Calculated properties

crystal, space group, method, mean distance from La to its 8 nearest neighbours [Å], mean distance from Y to its 8 nearest neighbours [Å]
Ag2LaO16W4Y, C2, DFT (PBEsol), 2.462, 2.383